Calculated properties

indium gallium oxide (amorphous, 3 In per 1 Ga), O atom (neighbours Ga at 1.90 Å (which has 6 O), In at 2.11 Å (5 O), In at 2.18 Å (6 O)), pristine, quenched model 7, 1 eV broadening, energies calibrated against the measured ZnO peak
functional: r2SCAN with half a core hole
remark: such values missed their lab check; a learned potential made the glass
rising-edge energy at 0.25 Mb in the O K-edge absorption spectrum: 531.40 eV
intensity-weighted mean energy of the O K-edge absorption (528–548 eV): 538.57 eV
O K-edge XAS peak position (1st of 3 peaks): 533.3 eV
photon energy of O K-edge absorption peak 2 of 3: 538.6 eV
energy position of peak 3 of 3 in the O K-edge absorption spectrum: 540.6 eV

indium zinc oxide (amorphous, 1 In per 5 Zn), O atom (neighbours Zn at 1.92 Å (which has 4 O), Zn at 1.98 Å (4 O), In at 2.18 Å (6 O), In at 2.20 Å (6 O)), pristine, quenched model 1, 1 eV broadening, energies calibrated against the measured ZnO peak
functional: r2SCAN with a full core hole
remark: such values missed their lab check; a learned potential made the glass
rising-edge energy at 0.25 Mb in the O K-edge absorption spectrum: 531.82 eV
intensity-weighted mean energy of the O K-edge absorption (528–548 eV): 538.51 eV
O K-edge XAS peak position (1st of 3 peaks): 533.2 eV
photon energy of O K-edge absorption peak 2 of 3: 534.5 eV
energy position of peak 3 of 3 in the O K-edge absorption spectrum: 538.1 eV

amorphous Ga-Zn oxide (Ga:Zn = 2:1), O atom (neighbours Ga at 1.81 Å (which has 4 O), Ga at 1.91 Å (5 O), Zn at 1.99 Å (4 O)), defect-free, quenched sample 4, 1 eV broadening, energy scale calibrated to ZnO's measured peak
functional: LAK with a full core hole on r2SCAN geometries
remark: such values missed their lab check; a learned potential made the glass
rising-edge energy at 0.25 Mb in the O K-edge absorption spectrum: 532.42 eV
intensity-weighted mean energy of the O K-edge absorption (528–548 eV): 538.88 eV
O K-edge XAS peak position (1st of 4 peaks): 534.3 eV
photon energy of O K-edge absorption peak 2 of 4: 535.7 eV
energy position of peak 3 of 4 in the O K-edge absorption spectrum: 538.0 eV
O K-edge XAS peak position (4th of 4 peaks): 543.5 eV

amorphous InGaZnO_x (In/Ga/Zn molar ratio 4/2/3), O atom (neighbours Zn at 1.95 Å (which has 4 O), Ga at 1.97 Å (5 O), In at 2.07 Å (5 O)), pristine, quenched model 6, 1 eV broadening, energies calibrated against the measured ZnO peak
functional: r2SCAN with a full core hole
remark: such values missed their lab check; a learned potential made the glass
rising-edge energy at 0.25 Mb in the O K-edge absorption spectrum: 531.52 eV
intensity-weighted mean energy of the O K-edge absorption (528–548 eV): 538.51 eV
O K-edge XAS peak position (1st of 4 peaks): 535.4 eV
photon energy of O K-edge absorption peak 2 of 4: 538.0 eV
energy position of peak 3 of 4 in the O K-edge absorption spectrum: 540.4 eV
O K-edge XAS peak position (4th of 4 peaks): 546.6 eV

amorphous In-Ga-Zn oxide (In:Ga:Zn = 5:1:3), O atom (neighbours Zn at 2.02 Å (which has 5 O), In at 2.03 Å (5 O), In at 2.05 Å (6 O)), defect-free, quenched sample 5, 1 eV broadening, energy scale calibrated to ZnO's measured peak
functional: r2SCAN with half a core hole
remark: such values missed their lab check; a learned potential made the glass
rising-edge energy at 0.25 Mb in the O K-edge absorption spectrum: 531.28 eV
intensity-weighted mean energy of the O K-edge absorption (528–548 eV): 538.36 eV
O K-edge XAS peak position (1st of 3 peaks): 533.2 eV
photon energy of O K-edge absorption peak 2 of 3: 536.5 eV
energy position of peak 3 of 3 in the O K-edge absorption spectrum: 539.2 eV

reduced-density amorphous InGaZnO4 (ρ = 4.75 g cm⁻³), O atom (of a hydroxyl; neighbours In at 2.18 Å (which has 5 O), In at 2.26 Å (5 O), In at 2.28 Å (5 O); H at 0.999 Å; 1.0 Å from the defect) at interstitial H (charge +1; as a hydroxyl; nearest metals In at 2.5 Å, In at 2.5 Å, Zn at 2.6 Å, In at 2.7 Å and In at 2.7 Å), 1 eV smearing, energy calibration from the experimental ZnO peak position
functional: r2SCAN with a full core hole
remark: such values missed their lab check; a learned potential made the glass
rising-edge energy at 0.25 Mb in the O K-edge absorption spectrum: 533.31 eV
intensity-weighted mean energy of the O K-edge absorption (528–548 eV): 539.33 eV
O K-edge XAS peak position (1st of 2 peaks): 534.6 eV
photon energy of O K-edge absorption peak 2 of 2: 538.6 eV

indium gallium oxide (amorphous, 1 In per 2 Ga), O atom (neighbours Ga at 1.86 Å (which has 4 O), Ga at 1.88 Å (4 O), In at 2.10 Å (6 O); 2.23 Å from the defect) at an O vacancy (charge 0; the missing O was bonded to 3 In and 1 Ga; nearest metals In at 1.7 Å, Ga at 2.1 Å, In at 2.3 Å, In at 2.4 Å and Ga at 3.0 Å), 1 eV smearing, energy calibration from the experimental ZnO peak position
functional: r2SCAN with a full core hole
remark: such values missed their lab check; a learned potential made the glass
rising-edge energy at 0.25 Mb in the O K-edge absorption spectrum: 532.54 eV
intensity-weighted mean energy of the O K-edge absorption (528–548 eV): 538.84 eV
O K-edge XAS peak position (1st of 3 peaks): 534.9 eV
photon energy of O K-edge absorption peak 2 of 3: 538.7 eV
energy position of peak 3 of 3 in the O K-edge absorption spectrum: 546.2 eV

indium zinc oxide (amorphous, 5 In per 1 Zn), O atom (neighbours In at 2.10 Å (which has 5 O), In at 2.11 Å (6 O), In at 2.14 Å (5 O), In at 2.34 Å (6 O); 2.11 Å from the defect) at an O vacancy (charge +2; the missing O was bonded to 4 In; nearest metals In at 2.1 Å, In at 2.4 Å, In at 2.6 Å, In at 3.1 Å and In at 3.1 Å), 1 eV smearing, energy calibration from the experimental ZnO peak position
functional: r2SCAN with a full core hole
remark: such values missed their lab check; a learned potential made the glass
rising-edge energy at 0.25 Mb in the O K-edge absorption spectrum: 531.79 eV
intensity-weighted mean energy of the O K-edge absorption (528–548 eV): 538.48 eV
O K-edge XAS peak position (1st of 3 peaks): 533.6 eV
photon energy of O K-edge absorption peak 2 of 3: 539.5 eV
energy position of peak 3 of 3 in the O K-edge absorption spectrum: 542.8 eV

amorphous In-Ga oxide (In:Ga = 1:5), O atom (of a hydroxyl; neighbours Ga at 2.19 Å (which has 6 O), In at 2.25 Å (5 O), In at 2.31 Å (6 O); H at 0.971 Å; 0.97 Å from the defect) at interstitial H (charge +1; as a hydroxyl; nearest metals Ga at 2.5 Å, In at 2.6 Å, Ga at 2.6 Å, In at 2.6 Å and Ga at 2.7 Å), 1 eV broadening, energy scale calibrated to ZnO's measured peak
functional: r2SCAN with a full core hole
remark: such values missed their lab check; a learned potential made the glass
rising-edge energy at 0.25 Mb in the O K-edge absorption spectrum: 533.36 eV
intensity-weighted mean energy of the O K-edge absorption (528–548 eV): 539.08 eV
O K-edge XAS peak position (1st of 4 peaks): 535.7 eV
photon energy of O K-edge absorption peak 2 of 4: 538.8 eV
energy position of peak 3 of 4 in the O K-edge absorption spectrum: 542.2 eV
O K-edge XAS peak position (4th of 4 peaks): 546.4 eV

indium zinc oxide (amorphous, 1 In per 3 Zn), O atom (neighbours Zn at 1.91 Å (which has 3 O), Zn at 1.98 Å (4 O), Zn at 2.10 Å (4 O), In at 2.36 Å (5 O); 2.61 Å from the defect) at an O vacancy (charge 0; the missing O was bonded to 2 In and 2 Zn; nearest metals Zn at 1.8 Å, In at 2.2 Å, In at 2.2 Å, Zn at 2.4 Å and Zn at 3.1 Å), 1 eV smearing, energy calibration from the experimental ZnO peak position
functional: r2SCAN with half a core hole
remark: such values missed their lab check; a learned potential made the glass; it may ionize in a larger cell
rising-edge energy at 0.25 Mb in the O K-edge absorption spectrum: 531.03 eV
intensity-weighted mean energy of the O K-edge absorption (528–548 eV): 538.48 eV
O K-edge XAS peak position (1st of 2 peaks): 534.7 eV
photon energy of O K-edge absorption peak 2 of 2: 545.8 eV

amorphous In-Zn oxide (In:Zn = 1:2), O atom (neighbours Zn at 1.98 Å (which has 4 O), Zn at 1.99 Å (4 O), Zn at 2.02 Å (4 O), In at 2.15 Å (5 O)), defect-free, quenched sample 4, 1 eV broadening, energy scale calibrated to ZnO's measured peak
functional: LAK with a full core hole on r2SCAN geometries
remark: such values missed their lab check; a learned potential made the glass
rising-edge energy at 0.25 Mb in the O K-edge absorption spectrum: 531.83 eV
intensity-weighted mean energy of the O K-edge absorption (528–548 eV): 538.06 eV
X-ray energy at which the O K-edge absorption has its only peak: 535.6 eV

amorphous InGaZnO_x (In/Ga/Zn molar ratio 2/1/2), O atom (neighbours Zn at 2.09 Å (which has 4 O), In at 2.22 Å (5 O), In at 2.23 Å (5 O), In at 2.34 Å (7 O)), pristine, quenched model 5, 1 eV broadening, energies calibrated against the measured ZnO peak
functional: r2SCAN with half a core hole
remark: such values missed their lab check; a learned potential made the glass
rising-edge energy at 0.25 Mb in the O K-edge absorption spectrum: 531.23 eV
intensity-weighted mean energy of the O K-edge absorption (528–548 eV): 538.05 eV
O K-edge XAS peak position (1st of 3 peaks): 533.1 eV
photon energy of O K-edge absorption peak 2 of 3: 536.6 eV
energy position of peak 3 of 3 in the O K-edge absorption spectrum: 539.2 eV

amorphous In-Ga-Zn oxide (In:Ga:Zn = 5:1:6), O atom (neighbours Zn at 1.94 Å (which has 3 O), Zn at 1.97 Å (4 O), Zn at 1.99 Å (3 O), Zn at 2.03 Å (4 O); 2.61 Å from the defect) at an O vacancy (charge 0; the missing O was bonded to 2 In and 2 Zn; nearest metals In at 1.7 Å, Zn at 1.7 Å, In at 2.4 Å, Zn at 2.7 Å and Zn at 3.1 Å), 1 eV broadening, energy scale calibrated to ZnO's measured peak
functional: LAK with a full core hole on r2SCAN geometries
remark: such values missed their lab check; a learned potential made the glass
rising-edge energy at 0.25 Mb in the O K-edge absorption spectrum: 531.92 eV
intensity-weighted mean energy of the O K-edge absorption (528–548 eV): 538.34 eV
O K-edge XAS peak position (1st of 3 peaks): 535.0 eV
photon energy of O K-edge absorption peak 2 of 3: 538.4 eV
energy position of peak 3 of 3 in the O K-edge absorption spectrum: 543.8 eV

indium zinc oxide (amorphous, 2 In per 1 Zn), O atom (neighbours In at 2.03 Å (which has 6 O), In at 2.07 Å (6 O), In at 2.13 Å (6 O)), pristine, quenched model 1, 1 eV broadening, energies calibrated against the measured ZnO peak
functional: r2SCAN with a full core hole
remark: such values missed their lab check; a learned potential made the glass
rising-edge energy at 0.25 Mb in the O K-edge absorption spectrum: 531.27 eV
intensity-weighted mean energy of the O K-edge absorption (528–548 eV): 538.72 eV
O K-edge XAS peak position (1st of 3 peaks): 533.3 eV
photon energy of O K-edge absorption peak 2 of 3: 538.7 eV
energy position of peak 3 of 3 in the O K-edge absorption spectrum: 541.3 eV

glassy In2O3, O atom (neighbours In at 2.03 Å (which has 4 O), In at 2.13 Å (6 O), In at 2.15 Å (5 O)), pristine, quenched model 7, 1 eV broadening, energies calibrated against the measured ZnO peak
functional: r2SCAN with half a core hole
remark: such values missed their lab check; a learned potential made the glass
rising-edge energy at 0.25 Mb in the O K-edge absorption spectrum: 530.69 eV
intensity-weighted mean energy of the O K-edge absorption (528–548 eV): 538.32 eV
O K-edge XAS peak position (1st of 2 peaks): 533.1 eV
photon energy of O K-edge absorption peak 2 of 2: 539.1 eV

amorphous InGaZnO_x (In/Ga/Zn molar ratio 1/4/1), O atom (neighbours Ga at 1.83 Å (which has 4 O), Ga at 1.87 Å (5 O), Ga at 1.97 Å (6 O)), pristine, quenched model 2, 1 eV broadening, energies calibrated against the measured ZnO peak
functional: LAK with a full core hole on r2SCAN geometries
remark: such values missed their lab check; a learned potential made the glass
rising-edge energy at 0.25 Mb in the O K-edge absorption spectrum: 532.87 eV
intensity-weighted mean energy of the O K-edge absorption (528–548 eV): 539.06 eV
O K-edge XAS peak position (1st of 4 peaks): 534.4 eV
photon energy of O K-edge absorption peak 2 of 4: 537.7 eV
energy position of peak 3 of 4 in the O K-edge absorption spectrum: 540.4 eV
O K-edge XAS peak position (4th of 4 peaks): 544.5 eV